## PbBiVO5 (space group C2/m)
r²SCAN + SOC results
valence spin splitting: 0.00 meV
valence spin splitting coefficient α: 0.00 eV Å
conduction spin splitting: 0.00 meV
conduction spin splitting coefficient α: 0.00 eV Å

## SrCu9Si4 (space group I4/mcm)
r2SCAN results
absorption of a small sphere in water (400 to 700 nm): 14 μm²/μm³
absorption of a small sphere in water (700 to 1350 nm): 4.3 μm²/μm³

## Zr3PdPt2In2Al (space group Amm2)
r2SCAN results
field gradient Vzz (Pd): 6.76 ×10²¹ V/m²
field gradient's asymmetry (Pd): 0.16
quadrupole coupling size (Pd): 108 MHz
highest NQR line (Pd): 32.2 MHz
field gradient Vzz (In): 5.20 ×10²¹ V/m²
field gradient's asymmetry (In): 0.99

## Ca2PdGa (space group R3m)
r²SCAN+rVV10 results
width of hyperbolic range: 0.00 eV
mean interband ε2 from 800 to 2500 nm: 23

## CsCmTe$_2$ (space group R$\bar{3}$m)
r²SCAN+rVV10 results
field gradient Vzz (Cs): -9.68 ×10²¹ V/m²
field gradient's asymmetry (Cs): 0.00
quadrupole coupling size (Cs): 0.803 MHz
highest NQR line (Cs): 0.172 MHz
field gradient Vzz (Te): -0.65 ×10²¹ V/m²
field gradient's asymmetry (Te): 0.10

## In$_3$AgHf$_2$ (space group P4/mmm)
r2SCAN results
electrons per atom (filled shells, In 5p): 2.3
band centre from the Fermi level (filled shells, In 5p): -3.42 eV

## Sn$_2$Sc$_8$Te (space group C2/m)
r2SCAN results
formation energy: -0.51 eV/atom

## Ra4Au (space group Pm-3m)
r2SCAN results
states at Fermi level with spin-orbit coupling: 0.45 per eV per atom